Computed values

FrTlBr2 [R-3m] was studied in optB86b-vdW, where its cell volume per atom equals 42.5 Å^3/atom.

α-NaFeO2-type SrHfN2 [R-3m] (+1% biaxial strain in the (0001) plane) was studied in HSEsol, where its theoretical smallest direct gap equals 1.754 eV.